Relaxed structures from a DFT study of an ordered monolayer of the phosphonic acid C10H6F17O3P (R-PO(OH)2 → RPO3H* + ½ H2, R = 1H,1H,2H,2H-perfluorodecyl) on bare Ni(111)

They can include metastable forms, forms that only their symmetry keeps from distorting, and reference structures, such as a clean host or a free molecule. Many lattices were held, and may come from another functional. Learned potentials proposed many of the starting structures, and made any amorphous part.

A slab (10 C, 17 F, 5 H, 24 Ni, 3 O and 1 P atoms, net moment 15.7 μB), relaxed in rev-vdW-DF2 with the first 12 atoms held:
60
Lattice="-1.2251 6.366 0 -4.9006 0 0 0 0 42" pbc="T T F"
Ni -4.901 1.415 1
Ni -2.45 1.415 1
Ni -3.675 3.537 1
Ni -1.225 3.537 1
Ni -4.901 5.659 1
Ni -2.45 5.659 1
Ni -3.675 0.707 3.001
Ni -1.225 0.707 3.001
Ni -4.901 2.829 3.001
Ni -2.45 2.829 3.001
Ni -3.675 4.951 3.001
Ni -1.225 4.951 3.001
Ni -3.67 2.111 5.009
Ni -1.238 2.108 5.015
Ni -4.9 4.246 5.001
Ni -2.452 4.257 5.017
Ni -1.224 6.349 5.038
Ni -2.446 0.001 5.065
Ni -4.904 1.425 6.964
Ni -3.678 3.528 6.969
Ni -1.216 3.523 6.968
Ni -2.463 1.452 7.117
Ni -4.89 5.62 7.051
Ni -2.425 5.641 7.114
O -2.651 1.506 9.107
O -2.372 5.765 9.209
O -4.815 5.453 9.267
H -5.814 5.687 9.418
P -2.425 0.111 9.677
H -1.322 2.079 11.333
C -2.509 0.214 11.479
H -3.582 0.337 11.701
H -3.443 5.605 11.899
C -1.689 1.371 12.096
F -3.555 2.822 12.379
H -0.822 0.981 12.648
C -2.557 2.15 13.068
F -1.253 4.128 13.07
F -3.188 1.275 13.931
C -1.779 3.193 13.932
F -3.61 4.633 14.413
F -0.756 2.526 14.544
C -2.606 3.941 15.038
F -1.284 5.921 15.088
F -3.143 3.008 15.871
C -1.788 4.959 15.916
F -5.665 4.282 16.51
F -3.635 6.365 16.454
C -2.623 5.668 17.049
F -4.948 1.269 17.142
C -0.58 0.303 17.945
F -3.142 4.707 17.864
F -2.418 1.735 18.48
F -5.701 5.977 18.558
C -1.415 1.014 19.064
F -4.983 3.015 19.244
F -1.952 0.071 19.89
C -0.62 2.013 19.972
F -4.54 1.382 20.651
F -1.488 2.546 20.862

A slab (10 C, 17 F, 5 H, 24 Ni, 3 O and 1 P atoms, net moment 15.6 μB), relaxed in rev-vdW-DF2 with the first 12 atoms held:
60
Lattice="-1.2251 6.366 0 -4.9006 0 0 0 0 42" pbc="T T F"
Ni -4.901 1.415 1
Ni -2.45 1.415 1
Ni -3.675 3.537 1
Ni -1.225 3.537 1
Ni -4.901 5.659 1
Ni -2.45 5.659 1
Ni -3.675 0.707 3.001
Ni -1.225 0.707 3.001
Ni -4.901 2.829 3.001
Ni -2.45 2.829 3.001
Ni -3.675 4.951 3.001
Ni -1.225 4.951 3.001
Ni -2.447 0.011 5.038
Ni -3.667 2.11 5.022
Ni -4.901 4.229 5.017
Ni -2.438 4.232 5.028
Ni -1.225 6.361 4.99
Ni -1.239 2.122 5.052
Ni -4.908 1.385 6.964
Ni -3.667 3.535 6.979
Ni -4.899 5.655 6.985
Ni -2.451 5.654 6.997
Ni -1.202 3.55 7.123
Ni -2.474 1.39 7.196
O -0.962 3.559 9.053
O -2.625 1.57 9.188
H -4.298 1.513 9.819
P -1.486 2.369 9.869
O -0.288 1.4 10.269
H -3.157 3.421 11.121
C -2.181 2.995 11.415
H -0.935 4.801 11.379
H -2.377 2.141 12.084
C -1.328 4.072 12.107
F -3.192 5.514 12.433
H -5.381 3.621 12.646
F -4.532 0.419 13.131
C -2.19 4.827 13.105
F -2.815 3.936 13.953
C -1.407 5.858 13.98
F -2.004 0.952 14.443
F -5.304 5.169 14.604
C -1.011 0.253 15.078
F -4.583 2.228 15.124
F -2.788 5.694 15.91
C -5.092 1.271 15.955
F -2.038 2.681 16.484
F -4.072 0.592 16.554
C -1.025 1.989 17.084
F -4.576 3.958 17.156
F -1.545 1.038 17.91
C -5.109 3.001 17.969
F -2.051 4.436 18.483
F -4.104 2.318 18.593
C -1.046 3.727 19.078
F -4.625 5.737 19.218
F -1.579 2.797 19.92
C -5.153 4.745 19.966
F -4.167 4.133 20.654
F -1.121 5.291 20.849

A slab (10 C, 17 F, 5 H, 24 Ni, 3 O and 1 P atoms, net moment 15.6 μB), relaxed in rev-vdW-DF2 with the first 12 atoms held:
60
Lattice="-1.2251 6.366 0 -4.9006 0 0 0 0 42" pbc="T T F"
Ni -4.901 1.415 1
Ni -2.45 1.415 1
Ni -3.675 3.537 1
Ni -1.225 3.537 1
Ni -4.901 5.659 1
Ni -2.45 5.659 1
Ni -3.675 0.707 3.001
Ni -1.225 0.707 3.001
Ni -4.901 2.829 3.001
Ni -2.45 2.829 3.001
Ni -3.675 4.951 3.001
Ni -1.225 4.951 3.001
Ni -2.448 0.009 5.035
Ni -3.668 2.11 5.02
Ni -1.239 2.121 5.046
Ni -4.901 4.23 5.016
Ni -2.437 4.232 5.031
Ni -1.226 6.36 4.989
Ni -4.909 1.383 6.958
Ni -3.668 3.536 6.978
Ni -4.902 5.651 6.982
Ni -2.451 5.652 6.996
Ni -1.204 3.547 7.117
Ni -2.475 1.384 7.173
O -0.942 3.504 9.041
O -2.608 1.514 9.162
H -4.274 1.453 9.786
P -1.465 2.305 9.847
O -0.266 1.333 10.232
H -3.128 3.35 11.104
C -2.156 2.913 11.397
H -5.803 4.71 11.377
H -2.361 2.056 12.059
C -1.296 3.976 12.1
F -3.159 5.413 12.442
H -5.35 3.517 12.633
F -4.498 0.311 13.136
C -2.154 4.723 13.106
F -2.775 3.825 13.95
C -1.369 5.746 13.984
F -1.96 0.838 14.457
F -5.261 5.056 14.6
C -0.967 0.133 15.087
F -4.533 2.101 15.142
F -2.747 5.571 15.915
C -5.046 1.143 15.969
F -1.991 2.547 16.505
F -4.026 0.46 16.565
C -0.975 1.856 17.101
F -4.522 3.821 17.179
F -1.491 0.899 17.925
C -5.059 2.864 17.989
F -1.991 4.308 18.504
F -4.055 2.177 18.611
C -0.994 3.588 19.099
F -4.55 5.58 19.255
F -1.539 2.658 19.934
C -5.099 4.595 19.996
F -4.128 3.97 20.695
F -1.069 5.152 20.871

A slab (10 C, 17 F, 5 H, 28 Ni, 3 O and 1 P atoms, net moment 18.1 μB), relaxed in rev-vdW-DF2 with the first 14 atoms held:
64
Lattice="4.9006 4.244 0 -6.1257 2.122 0 0 0 42" pbc="T T F"
Ni -2.45 1.415 1
Ni 0 1.415 1
Ni -3.675 3.537 1
Ni -1.225 3.537 1
Ni 1.225 3.537 1
Ni 3.675 3.537 1
Ni 0 5.659 1
Ni -1.225 0.707 3.001
Ni -4.901 2.829 3.001
Ni -2.45 2.829 3.001
Ni 0 2.829 3.001
Ni 2.45 2.829 3.001
Ni -1.225 4.951 3.001
Ni 1.225 4.951 3.001
Ni -0.005 0.007 5.029
Ni -3.676 2.148 5.034
Ni -1.216 2.117 5.023
Ni 1.217 2.119 5.041
Ni -2.452 4.242 5.005
Ni 0.018 4.243 5.031
Ni 2.447 4.248 5.004
Ni -2.478 1.427 6.989
Ni -1.234 3.542 6.985
Ni 3.691 3.536 6.98
Ni 1.21 3.554 7.049
Ni -0.005 5.648 7.003
Ni -0.064 1.385 7.118
Ni -3.676 3.522 7.077
O 2.08 2.667 8.704
O -0.118 1.346 9.143
P 0.991 2.216 9.711
H -0.143 4.291 9.653
C 0.339 3.722 10.471
H 1.204 4.306 10.827
O -4.349 3.572 10.875
H -4.794 2.772 11.225
H -1.504 2.83 11.234
F -1.976 5.377 11.211
C -0.656 3.432 11.601
C -1.221 4.723 12.154
H -0.171 2.885 12.428
F -0.177 5.609 12.474
F 2.449 4.098 13.032
F -2.948 3.534 13.303
C -2.037 4.54 13.474
C 3.329 3.685 13.996
F -0.659 0.439 14.198
F -1.141 4.139 14.43
F 1.396 2.712 14.964
F -3.476 1.322 15.076
C 2.493 3.448 15.313
C 2.038 4.782 16.013
F -2.9 4.855 16.214
F -1.749 1.183 16.465
F -5.229 2.245 16.835
F 0.025 3.792 16.891
C 1.07 4.594 17.24
C -4.419 1.696 17.788
F -3.401 2.566 18.054
F 1.774 3.983 18.239
F -1.382 4.926 18.926
C -0.372 5.808 19.093
F 0.327 0.655 19.381
F 0.391 5.41 20.132

A slab (10 C, 17 F, 5 H, 28 Ni, 3 O and 1 P atoms, net moment 18 μB), relaxed in rev-vdW-DF2 with the first 14 atoms held:
64
Lattice="4.9006 4.244 0 -6.1257 2.122 0 0 0 42" pbc="T T F"
Ni -2.45 1.415 1
Ni 0 1.415 1
Ni -3.675 3.537 1
Ni -1.225 3.537 1
Ni 1.225 3.537 1
Ni 3.675 3.537 1
Ni 0 5.659 1
Ni -1.225 0.707 3.001
Ni -4.901 2.829 3.001
Ni -2.45 2.829 3.001
Ni 0 2.829 3.001
Ni 2.45 2.829 3.001
Ni -1.225 4.951 3.001
Ni 1.225 4.951 3.001
Ni 0.002 0.019 5.028
Ni -3.663 2.121 5.027
Ni 1.215 2.119 5.03
Ni -0.001 4.248 4.998
Ni -2.451 4.251 4.997
Ni 2.448 4.26 5.029
Ni -1.223 2.112 5.057
Ni 1.221 3.542 6.992
Ni 3.677 3.527 6.989
Ni -3.658 3.556 6.99
Ni -1.224 3.561 6.985
Ni -0.008 5.65 6.99
Ni -2.474 1.418 7.132
Ni 0.032 1.418 7.145
O -2.529 1.435 9.078
O 0.087 1.355 9.101
P -1.223 1.505 9.869
H -1.042 3.867 10.054
C -1.212 3.065 10.796
O 3.716 4.578 10.97
H -2.22 3.215 11.214
H 0.85 2.856 11.478
H 2.904 4.498 11.509
F 0.367 5.397 11.633
C -0.143 3.09 11.896
C -0.08 4.459 12.546
H -0.361 2.342 12.676
F -1.33 4.851 12.977
F 2.115 4.083 13.393
F -3.324 2.536 13.51
C 0.862 4.523 13.791
C -3.858 1.692 14.45
F 0.387 3.648 14.724
F -5.085 2.164 14.808
F -1.63 1.501 15.237
F -2.676 4.102 15.595
C -2.896 1.728 15.7
C -2.93 3.094 16.483
F 1.676 4.98 16.578
F -4.18 3.266 17.002
F -0.668 2.816 17.264
F -1.238 5.462 17.349
C -1.911 3.195 17.679
C -1.794 4.638 18.283
F 3.088 2.982 18.599
F -2.323 2.341 18.663
F 0.328 4.253 19.354
C -0.911 4.746 19.572
F -0.805 6.055 19.9
F -1.474 4.086 20.605

A slab (10 C, 17 F, 5 H, 28 Ni, 3 O and 1 P atoms, net moment 17.9 μB), relaxed in rev-vdW-DF2 with the first 14 atoms held:
64
Lattice="4.9006 4.244 0 -6.1257 2.122 0 0 0 42" pbc="T T F"
Ni -2.45 1.415 1
Ni 0 1.415 1
Ni -3.675 3.537 1
Ni -1.225 3.537 1
Ni 1.225 3.537 1
Ni 3.675 3.537 1
Ni 0 5.659 1
Ni -1.225 0.707 3.001
Ni -4.901 2.829 3.001
Ni -2.45 2.829 3.001
Ni 0 2.829 3.001
Ni 2.45 2.829 3.001
Ni -1.225 4.951 3.001
Ni 1.225 4.951 3.001
Ni -0.009 0.021 5.029
Ni -3.676 2.138 5.025
Ni -1.228 2.125 5.001
Ni 1.233 2.123 5.037
Ni -2.453 4.24 5.034
Ni 0.003 4.249 5.005
Ni 2.429 4.237 5.034
Ni -2.449 1.397 6.989
Ni -0.01 1.404 7.035
Ni 3.691 3.549 7.007
Ni -1.232 3.56 6.987
Ni -0.002 5.661 6.987
Ni -3.62 3.509 7.127
Ni 1.245 3.555 7.074
O 0.314 2.646 8.664
O -3.603 3.535 9.125
H -0.058 0.041 9.36
P 1.161 1.806 9.685
O 0.269 0.56 10.143
H 2.058 3.575 10.925
H -0.517 3.876 10.938
C 1.355 2.765 11.188
C 0.036 3.34 11.727
H 1.852 2.125 11.936
H -0.612 2.541 12.119
F 1.086 5.379 12.359
F -1.679 5.555 12.587
C 0.337 4.321 12.847
C -0.939 4.9 13.539
F 1.097 3.705 13.821
F -1.675 3.837 13.99
F -4.775 2.654 14.294
F -1.309 0.965 14.414
C -0.676 5.88 14.738
C 4.157 4.402 15.363
F 3.282 3.407 15.684
F -0.018 5.189 15.712
F 0.414 2.005 16.33
F -2.37 2.455 16.32
C -0.477 1.022 16.653
C -1.761 1.688 17.272
F 0.072 0.217 17.61
F 2.283 4.941 17.658
F -0.663 3.633 18.141
F -3.411 4.032 18.263
C -1.482 2.606 18.513
C -2.761 3.248 19.152
F -0.866 1.877 19.488
F -3.609 2.3 19.606
F -2.371 4.016 20.195

A slab (10 C, 17 F, 5 H, 32 Ni, 3 O and 1 P atoms, net moment 20.8 μB), relaxed in rev-vdW-DF2 with the first 16 atoms held:
68
Lattice="-7.3508 4.244 0 -2.4503 -4.244 0 0 0 42" pbc="T T F"
Ni -2.45 -2.829 1
Ni -6.126 -0.707 1
Ni -3.675 -0.707 1
Ni -1.225 -0.707 1
Ni -7.351 1.415 1
Ni -4.901 1.415 1
Ni -2.45 1.415 1
Ni -6.126 3.537 1
Ni -4.901 -1.415 3.001
Ni -2.45 -1.415 3.001
Ni -8.576 0.707 3.001
Ni -6.126 0.707 3.001
Ni -3.675 0.707 3.001
Ni -1.225 0.707 3.001
Ni -7.351 2.829 3.001
Ni -4.901 2.829 3.001
Ni -3.68 -2.121 5.013
Ni -9.796 -0.002 5
Ni -7.342 -0.008 5.013
Ni -4.907 0.003 5.043
Ni -2.449 0.015 5.021
Ni -8.573 2.124 4.998
Ni -6.105 2.111 5.034
Ni -3.671 2.115 5.067
Ni -2.42 -2.833 6.995
Ni -3.647 -0.713 6.968
Ni -1.209 -0.722 6.999
Ni -7.37 1.426 6.993
Ni -6.149 3.545 6.996
Ni -4.842 -2.838 7.098
Ni -6.164 -0.694 7.056
Ni -4.923 1.405 7.128
O -4.674 -2.677 9.061
O -4.802 1.28 9.19
O -6.314 -0.696 9.341
H -5.598 0.043 9.456
P -3.542 2.015 9.68
F -2.879 -0.831 10.792
H -3.75 -2.936 11.311
C -3.392 1.884 11.49
F -7.447 3.399 11.458
H -5.78 -1.333 11.885
H -4.326 1.456 11.883
C -2.37 -0.383 11.995
C -2.157 1.103 11.965
F -8.743 1.681 11.961
C -1.105 -1.264 12.279
H -4.346 -2.827 12.983
F -3.315 -0.714 12.967
F -6.279 1.367 13.273
F -8.134 -0.736 13.419
C -7.967 2.987 13.778
C -6.474 2.538 13.96
F -0.722 0.008 14.29
F -1.432 -2.076 14.5
F -6.168 -1.61 14.826
F -4.422 0.563 15.172
C -6.025 2.305 15.448
C -4.523 1.852 15.607
F -6.805 1.333 15.996
F -6.212 3.467 16.142
F -4.15 -2.614 16.389
C -3.982 1.926 17.076
F -2.742 -0.139 17.181
C -2.61 1.201 17.293
F -6.254 -1.012 17.416
F -4.886 1.366 17.93
F -4.612 -2.755 18.533

A slab (10 C, 17 F, 5 H, 32 Ni, 3 O and 1 P atoms, net moment 20.7 μB), relaxed in rev-vdW-DF2 with the first 16 atoms held:
68
Lattice="-7.3508 4.244 0 -2.4503 -4.244 0 0 0 42" pbc="T T F"
Ni -2.45 -2.829 1
Ni -6.126 -0.707 1
Ni -3.675 -0.707 1
Ni -1.225 -0.707 1
Ni -7.351 1.415 1
Ni -4.901 1.415 1
Ni -2.45 1.415 1
Ni -6.126 3.537 1
Ni -4.901 -1.415 3.001
Ni -2.45 -1.415 3.001
Ni -8.576 0.707 3.001
Ni -6.126 0.707 3.001
Ni -3.675 0.707 3.001
Ni -1.225 0.707 3.001
Ni -7.351 2.829 3.001
Ni -4.901 2.829 3.001
Ni -3.665 -2.128 5.031
Ni -1.233 -2.129 5.03
Ni -9.794 0.007 5.031
Ni -7.366 -0.008 5.047
Ni -4.902 -0.003 5.003
Ni -2.434 -0.009 5.028
Ni -6.131 2.121 5.009
Ni -3.673 2.118 5.004
Ni -4.926 -2.813 7.006
Ni -6.112 -0.714 7.017
Ni -3.697 -0.68 7
Ni -1.233 -0.688 7.004
Ni -7.331 1.38 6.996
Ni -4.888 1.407 7.001
Ni -2.478 -2.774 7.122
Ni -8.546 -0.71 7.069
O -7.253 3.178 8.692
O -2.58 -2.787 9.181
P -0.331 0.032 9.711
H -2.176 -1.155 9.825
O -1.848 -0.242 10.086
H -7.241 0.343 10.353
H -5.044 2.847 10.626
C -7.689 -0.395 11.041
C -9.199 -0.17 11.237
F -4.811 0.013 11.555
H -2.039 -3.507 11.837
H -7.19 3.23 11.789
F -5.487 -2.047 12.029
C -5.525 -0.744 12.449
C -7.01 -0.263 12.394
F -7.03 1.07 12.787
F -2.598 -0.63 13.054
F -7.715 -0.964 13.344
F -3.454 -2.577 13.678
C -4.845 -0.642 13.865
C -3.397 -1.243 13.977
F -4.785 0.678 14.202
F -7.845 3.177 14.647
F -5.625 -1.295 14.774
F -8.708 1.22 15.247
C -2.752 -1.087 15.41
C -1.308 -1.694 15.547
F -2.681 0.241 15.712
F -5.729 2.594 16.231
F -3.56 -1.703 16.318
F -6.638 0.726 16.95
C -8.019 2.7 16.972
C -6.594 2.066 17.12
F -0.557 -0.219 17.275
F -1.47 -2.143 17.899
F -6.144 2.327 18.369

A slab (10 C, 17 F, 5 H, 32 Ni, 3 O and 1 P atoms, net moment 20.7 μB), relaxed in rev-vdW-DF2 with the first 16 atoms held:
68
Lattice="-7.3508 4.244 0 -2.4503 -4.244 0 0 0 42" pbc="T T F"
Ni -2.45 -2.829 1
Ni -6.126 -0.707 1
Ni -3.675 -0.707 1
Ni -1.225 -0.707 1
Ni -7.351 1.415 1
Ni -4.901 1.415 1
Ni -2.45 1.415 1
Ni -6.126 3.537 1
Ni -4.901 -1.415 3.001
Ni -2.45 -1.415 3.001
Ni -8.576 0.707 3.001
Ni -6.126 0.707 3.001
Ni -3.675 0.707 3.001
Ni -1.225 0.707 3.001
Ni -7.351 2.829 3.001
Ni -4.901 2.829 3.001
Ni -3.673 -2.121 5
Ni -7.357 0.003 5.02
Ni -4.897 -0.003 5.006
Ni -2.432 -0.011 5.044
Ni -0.005 -0.003 5.023
Ni -8.563 2.13 5.049
Ni -6.14 2.111 5.038
Ni -3.678 2.118 5.004
Ni -4.912 -2.811 7.006
Ni -2.47 -2.802 6.963
Ni -6.11 -0.726 7
Ni -3.687 -0.7 7.011
Ni -4.884 1.407 7.006
Ni -6.116 3.52 6.984
Ni -7.339 1.38 7.116
Ni -1.229 -0.667 7.158
O -7.621 1.136 9.033
O -0.976 -0.611 9.133
H -2.797 -3.334 9.766
P -8.349 2.243 9.814
O -2.504 -2.429 10.092
H -5.555 2.863 10.542
H -5.829 1.157 10.967
C -6.02 2.193 11.287
C -7.535 2.433 11.416
F -5.593 -1.609 11.752
H -7.76 3.442 11.798
H -7.978 1.711 12.116
F -3.846 0.607 12.315
C -5.341 2.429 12.623
C -3.86 1.927 12.684
F -7.786 -0.457 12.914
F -3.364 -2.116 13.273
F -6.043 1.813 13.631
F -1.735 0.158 13.868
C -5.613 -2.18 14.086
C -4.153 -2.756 14.186
F -5.573 -0.853 14.402
F -8.601 1.681 14.857
F -3.923 1.412 15.011
F -6.996 3.958 15.446
C -3.509 -2.607 15.62
C -2.06 -3.201 15.753
F -3.453 -1.279 15.929
F -6.478 1.108 16.447
F -1.858 1.007 16.526
F -7.375 -0.77 17.155
C -8.772 1.192 17.179
C -7.342 0.569 17.33
F -1.319 -1.728 17.487
F -2.219 -3.66 18.104
F -6.902 0.829 18.583
